First-principles data

formula, case, theory, remark, "energy of the final state relative to the neutral dangling bond alone, H2 in the gas and an electron at the conduction edge of Si0.75Ge0.25 [eV]"
near-interface Si dangling bond with two Si and one O back-bonds at SiO2 on Si-strained Si0.75Ge0.25(001), "0.7 Å into the Si0.75Ge0.25 from interface 2, total charge -1, reaction: Si-H + H in a bond of the channel → bare Si + H2", HSE06 hybrid DFT, one path at one site in one model; the bonds that change differ from those named; the products have a lower arrangement; this method missed its lab check, 0.81